Q: What does GFN1-xTB (tight binding) give for B4P3As [I-42m] (-1% uniaxial strain along [001])?
A: The E_strained − E_unstrained is 0.964 meV per atom and the uniaxial stress (+ tensile, − compressive) is -2.506 GPa.